DFT results

When the reaction Al(CH3)3(g) → Al(CH3)2* + CH3* (dissociative adsorption) at the two atoms of one dimer (bare Si and bare Si) on otherwise H-covered Si(001)-2×1 (2.36 nm² cell) is calculated with HSE06-D3(BJ)//r²SCAN+rVV10 (remark: its k-points omit Γ, so the gap may be too wide), the calculated gap of the thin slab with its surface states (before the step) is 1.56 eV, the highest occupied level of the slab (before the step, relative to vacuum) is -5.34 eV, the lowest unoccupied level of the slab (before the step, relative to vacuum) is -3.78 eV and the calculated gap of the thin slab with its surface states (with the products adsorbed) is 2.40 eV.
When the etch step (*O)Si(OH)3 + H3PO4(g) → *OH + Si(OH)3(OPO(OH)2)(g) (H3PO4 breaking the last Si-O back bond; once the site has reacted with 2 H2O) on OH-terminated SiO<sub>2</sub>(101) (α-cristobalite, single silanols, 4.9 OH nm⁻²) (1.63 nm² cell) is calculated with r²SCAN+rVV10, the calculated gap of the thin slab with its surface states (before the step) is 6.64 eV and the calculated gap of the thin slab with its surface states (after the step, with any gaseous product gone) is 6.43 eV.
When the etch step CHF3(g) → CHF2 (on 1 O) + F (on 2 Zn) (CHF3 breaking its C-F bond) on pristine (10-10) facet of hexagonal wurtzite ZnO (1.34 nm² cell) is calculated with HSE06-D3(BJ)//r²SCAN+rVV10, the calculated gap of the thin slab with its surface states (before the step) is 2.51 eV, the highest occupied level of the slab (before the step, relative to vacuum) is -6.72 eV, the lowest unoccupied level of the slab (before the step, relative to vacuum) is -4.21 eV, the calculated gap of the thin slab with its surface states (at the transition state) is 2.51 eV and the calculated gap of the thin slab with its surface states (with the products adsorbed) is 2.47 eV.
When the etch step (*N)2(*NH)Si(OCH3) + HF(g) + H2O(g) → (*N)2(*NH)SiF + CH3OH(g) + H2O(g) (HF replacing OCH3, with H2O as the proton's relay) on β-Si<sub>3</sub>N<sub>4</sub>(0001) slab capped with 6.0 NH<sub>2</sub>/nm² and 6.0 NH/nm² (1.50 nm² cell) is calculated with HSE06-D3(BJ)//r²SCAN+rVV10, the calculated gap of the thin slab with its surface states (before the step) is 4.23 eV, the highest occupied level of the slab (before the step, relative to vacuum) is -4.88 eV, the lowest unoccupied level of the slab (before the step, relative to vacuum) is -0.65 eV, the calculated gap of the thin slab with its surface states (at the transition state) is 4.35 eV, the calculated gap of the thin slab with its surface states (after the step, with any gaseous product gone) is 4.30 eV and the highest occupied level of the slab (after the step, with any gaseous product gone, relative to vacuum) is -5.04 eV.
We ran HSE06-D3(BJ)//r²SCAN+rVV10 on the etch step (*Ge)2(*GeH)GeH + H2O(g) + H2O(g) → (*Ge)2(*GeH)Ge(OH) + H2(g) + H2O(g) (H2O replacing H, with a second H2O as the proton's relay) on hydrogen-passivated Ge(100)-2×1 surface with one hydrogen atom on each dimer atom (1.28 nm² cell) (remark: its k-points omit Γ, so the gap may be too wide) and found that its calculated gap of the thin slab with its surface states (before the step) is 1.74 eV, its highest occupied level of the slab (before the step, relative to vacuum) is -5.12 eV, its lowest unoccupied level of the slab (before the step, relative to vacuum) is -3.38 eV, its calculated gap of the thin slab with its surface states (at the transition state) is 1.76 eV, its calculated gap of the thin slab with its surface states (after the step, with any gaseous product gone) is 1.75 eV and its highest occupied level of the slab (after the step, with any gaseous product gone, relative to vacuum) is -5.13 eV.
When a neutral S atom on C's site in SiC (4H polytype, (000-1) face, H-covered) (0.98 nm² cell) is calculated with r²SCAN+rVV10 (remark: its k-points omit Γ, so the gap may be too wide; the dopant has lost some of that site's bonds), the calculated gap of the thin slab with its surface states (with S in the top atomic layer) is 2.60 eV.
When a neutral Bi atom on Si's site in 2×1-reconstructed silicon (001) surface passivated with hydrogen (2.36 nm² cell) is calculated with HSE06-D3(BJ)//r²SCAN+rVV10 (remark: its electronic state is in doubt; its k-points omit Γ, so the gap may be too wide), the calculated gap of the thin slab with its surface states (with Bi in the third atomic layer (under a dimer row)) is 0.17 eV, the highest occupied level of the slab (with Bi in the third atomic layer (under a dimer row), relative to vacuum) is -3.63 eV, the lowest unoccupied level of the slab (with Bi in the third atomic layer (under a dimer row), relative to vacuum) is -3.47 eV, the calculated gap of the thin slab with its surface states (with Bi in the fourth atomic layer (between the dimer rows)) is 0.19 eV, the highest occupied level of the slab (with Bi in the fourth atomic layer (between the dimer rows), relative to vacuum) is -3.65 eV and the lowest unoccupied level of the slab (with Bi in the fourth atomic layer (between the dimer rows), relative to vacuum) is -3.46 eV.
We ran HSE06-D3(BJ)//r²SCAN+rVV10 on the etch step *AlF3 + *O + HF(g) + H2O(g) → *AlF3-F + *O-H + H2O(g) (HF splitting its H-F bond over AlF3 and O, with H2O as the proton's relay) on fluorinated α-Al2O3(0001), with 15.3 bridging F per nm² (1.37 nm² cell) and found that its calculated gap of the thin slab with its surface states (before the step) is 8.68 eV, its highest occupied level of the slab (before the step, relative to vacuum) is -10.2 eV and its lowest unoccupied level of the slab (before the step, relative to vacuum) is -1.52 eV.
When the reaction O-H* + AlMe2(OiPr) → O-AlMe(OiPr)* + CH4 (first ligand exchange) on a-InGaZnO<sub>4</sub> (6.9 OH/nm²) (1.16 nm² cell) is calculated with HSE06-D3(BJ)//r²SCAN+rVV10 (remark: one patch of a glass that a learned potential made; the saddle covers only part of the step), the calculated gap of the thin slab with its surface states (at the transition state) is 2.92 eV.
When the etch step HCl(g) → Cl (on 1 Al) + H (on 1 N) (HCl splitting its H-Cl bond, starting over Al and N) on bare AlN(10-10) (0.93 nm² cell) is calculated with HSE06-D3(BJ)//r²SCAN+rVV10, the calculated gap of the thin slab with its surface states (before the step) is 3.89 eV, the highest occupied level of the slab (before the step, relative to vacuum) is -6.34 eV, the lowest unoccupied level of the slab (before the step, relative to vacuum) is -2.45 eV and the calculated gap of the thin slab with its surface states (with the products adsorbed) is 3.48 eV.
We ran HSE06-D3(BJ)//r²SCAN+rVV10 on the etch step (*Ge)SiH3 → *GeH + SiH2(g) (SiH2 leaving; once the site has reacted with 2 H2) on (100) surface of Si<sub>0.5</sub>Ge<sub>0.5</sub> in the 2×1 reconstruction with one H at each end of every dimer (at the Si that starts bonded to H at 1.48, H at 1.48, H at 1.49 and Ge at 2.39 Å, whose 1.48 Å bond breaks, whose 2.39 Å bond breaks, 1.22 nm² cell) (remark: its k-points omit Γ, so the gap may be too wide; one random arrangement of the alloy) and found that its calculated gap of the thin slab with its surface states (before the step) is 2.16 eV, its highest occupied level of the slab (before the step, relative to vacuum) is -5.30 eV and its lowest unoccupied level of the slab (before the step, relative to vacuum) is -3.14 eV.
When the reaction SiH2Cl2(g) → SiH2Cl* + Cl* (dissociative adsorption; SiH2Cl goes to the N atom and Cl to the Ga atom) at two bonded surface atoms (bare Ga and bare N) on clean (11-20) GaN (1.14 nm² cell) is calculated with HSE06-D3(BJ)//r²SCAN+rVV10 (remark: its k-points omit Γ, so the gap may be too wide), the calculated gap of the thin slab with its surface states (before the step) is 3.94 eV, the highest occupied level of the slab (before the step, relative to vacuum) is -6.65 eV, the lowest unoccupied level of the slab (before the step, relative to vacuum) is -2.70 eV and the calculated gap of the thin slab with its surface states (with the products adsorbed) is 3.87 eV.